DFT results

[PBEsol on r2SCAN geometries] iridium oxide (IrO2) [P42/mnm], tin at an interstitial site (remark: not checked against measurements; it pushes an atom of Ir off its site): dissolution energy of Sn, referenced to bulk Sn = 4.66 eV
[r2SCAN] Mo3Al [Pm-3n], substitutional gold on the molybdenum site (remark: not checked against measurements): heat of solution of gold (references: bulk Au and bulk Mo) = 1.83 eV
[PBEsol on r2SCAN geometries] TaN [P-62m], Sc on Ta's site, the lowest of the inequivalent sites (remark: not checked against measurements; may not be converged with the cell's size): heat of solution of scandium (references: bulk Sc and bulk Ta) = -1.86 eV
[r2SCAN] an extra Co atom in amorphous GeSe, charge -1, Fermi level at mid-gap, mean over cells' lowest sites (remark: not checked against measurements; a learned potential made the glass; charge or spin leaves the guest in some cells): dissolution energy relative to bulk Co = -0.03 eV, E_sol vs. isolated Co atom = -4.66 eV
[PBEsol on r2SCAN geometries] an extra Ir atom in amorphous Hf2Si2O5N2, charge +1, Fermi level at mid-gap, mean over cells' lowest sites (remark: not checked against measurements; a learned potential made the glass): dissolution energy relative to bulk Ir = 2.88 eV, E_sol vs. isolated Ir atom = -5.49 eV
[RPBE on rescaled r2SCAN geometries] tantalum carbide (TaC) [Fm-3m], phosphorus at an interstitial site, ground-state configuration, P kicks out C and occupies its site, 1 C neighbours, host C off lattice sites, μ_P from P2(g) (remark: not checked against measurements; the small cell strains the interstitial, raising its energy): dissolution energy neglecting zero-point vibrations = 6.24 eV, dissolution energy with r2SCAN zero-point correction = 6.29 eV
[PBEsol on r2SCAN geometries] rhodium aluminide (RhAl) [Pm-3m], substitutional molybdenum on the aluminum site, Δμ_i ≤ 0 and vacancy E_f ≥ 0 as the only bounds on the rich limits, no limits from other compounds (remark: not checked against measurements): dissolution energy of Mo from bulk Mo (Rh-rich) = 1.52 eV, dissolution energy of Mo from bulk Mo (Al-rich) = 3.45 eV
[optB86b-vdW on r2SCAN geometries] Ta4N3 [I4/mmm], substitutional yttrium on the tantalum site, vacancy-ordered rock-salt structure, lowest-energy inequivalent site (remark: not checked against measurements): heat of solution of yttrium (references: bulk Y and bulk Ta) = -0.78 eV
[PBEsol on r2SCAN geometries] Pd2Si [P-62m], Mo on Si's site, the lowest of the inequivalent sites (remark: not checked against measurements): heat of solution of molybdenum (references: bulk Mo and bulk Si) = 3.73 eV
[optB86b-vdW on r2SCAN geometries] tantalum (Ta) [Im-3m], palladium substitutional (remark: not checked against measurements): dissolution energy of Pd, referenced to bulk Pd = -0.72 eV
[r2SCAN+rVV10 on r2SCAN geometries] an extra Sn atom in organosilicate glass (SiCOH) with one methyl group to each Si, charge +2, Fermi level at mid-gap, mean over cells' lowest sites (remark: not checked against measurements; the glass is a bond-switching model): dissolution energy relative to bulk Sn = 3.97 eV, E_sol vs. isolated Sn atom = 0.58 eV
[r2SCAN] added W atom in a-LaAlO3, total charge +2, E_F halfway between the band edges, sample mean over cells with the metal at each cell's lowest-energy site (remark: not checked against measurements; a learned potential made the glass): dissolution energy relative to bulk W = 2.76 eV, E_sol vs. isolated W atom = -5.17 eV
[r2SCAN] an extra Nb atom in amorphous Si3N4, charge +4, Fermi level at mid-gap, mean over cells' lowest sites (remark: not checked against measurements; a learned potential made the glass; the guest binds to a flaw of the glass in some cells): dissolution energy relative to bulk Nb = 5.05 eV, E_sol vs. isolated Nb atom = -1.37 eV
[PBEsol on r2SCAN geometries] niobium disilicide (NbSi2) [P6222], substitutional lithium on the silicon site, Δμ_i ≤ 0 and vacancy E_f ≥ 0 as the only bounds on the rich limits, no limits from other compounds (remark: not checked against measurements): dissolution energy of Li from bulk Li (Nb-rich) = 0.43 eV, dissolution energy of Li from bulk Li (Si-rich) = 1.42 eV
[r2SCAN] dinickel silicide (Ni2Si) [Pnma], substitutional chromium on the nickel site, lowest-energy inequivalent site, rich limits bounded by the elemental phases or spontaneous vacancy formation, competing compounds not considered (remark: not checked against measurements): dissolution energy of Cr from bulk Cr (Ni-rich) = 0.89 eV, dissolution energy of Cr from bulk Cr (Si-rich) = 0.10 eV
[optB86b-vdW on r2SCAN geometries] tantalum hemicarbide (Ta2C) [P-3m1], substitutional potassium on the tantalum site, Δμ_i ≤ 0 and vacancy E_f ≥ 0 as the only bounds on the rich limits, no limits from other compounds (remark: not checked against measurements): dissolution energy of K from bulk K (Ta-rich) = 7.37 eV, dissolution energy of K from bulk K (C-rich) = 6.38 eV